Computed values

According to r2SCAN+rVV10, a Cl atom (bonded to Si of the surface; one of 2 alike) of intact adsorbed InCl3 on bare Si(100) in the p(2×2) buckled-dimer reconstruction (surface coverage 0.85 nm⁻²) (remark: partly dissociated, with a bond stretched by over 18%; at best metastable, as a reacted form is lower) has a Cl(adsorbate)-Si(surface) bond distance of 2.14 Å and a height relative to the topmost heavy atom of the surface before adsorption of 1.5 Å.